compound, symmetry, method, remark, result
BaHf2Mg2O7, "I4/mmm, tetragonal", DFT (r2SCAN), -, √⟨u²⟩ per Cartesian component for Ba at 298 K 0.087 Å; √⟨u²⟩ per Cartesian component for Mg at 298 K 0.074 Å; √⟨u²⟩ per Cartesian component for Hf at 298 K 0.054 Å; √⟨u²⟩ per Cartesian component for O at 298 K 0.080 Å
Pt5ScSi, "P4/mmm, tetragonal", PBEsol with spin–orbit coupling, -, Drude plasma frequency in the a direction 4.3 eV; ωp (E ∥ c) 3.2 eV
Ba3IrMn2O9, "R-3m, rhombohedral", r2SCAN+U, "may be too low, without LO-TO splitting", phonon cut-off frequency ν_max 669 cm-1
SrPtIn2, Cmcm, DFT (r2SCAN), -, percent expansion of the a axis for 1% volume expansion 0.11; per cent change in b-axis length for a unit-cell volume change of 1 per cent 0.58; relative change in cell parameter c (%) for a relative volume change of 1% 0.31